First-principles data

| formula | system | theory | remark | isotropic ⁶¹Ni hyperfine coupling a [MHz] |
|---|---|---|---|---|
| 4H-silicon carbide | nickel on the silicon site, 4H polytype, charge +1, spin 1/2, on the hexagonal site of Si, about Cs symmetry, nucleus: Ni with 4 C at 1.92 to 1.94 Å, part of the defect and with the most spin | HSE | transition-metal guests' couplings missed their lab check; much of the isotropic part may be the PAW potential's error; the orbital term is left out, and may be large | 34.3 |